DFT results

| compound | theory | stretched Si-Cl bond length in the TS geometry (bond breaking) [Å] | magnitude of the imaginary frequency at the transition state in the rigid-slab approximation [cm⁻¹] | net Bader charge of the adsorbate at the transition state [e] | zero-point energy correction to the forward activation energy [eV] |
|---|---|---|---|---|---|
| SiCl₂N(CH₃)₂* dissociation to SiClN(CH₃)₂* + Cl* on the CoSi₂(110) surface exposing both Co and Si | rev-vdW-DF2 | 2.62 | 32 | -0.18 | -0.04 |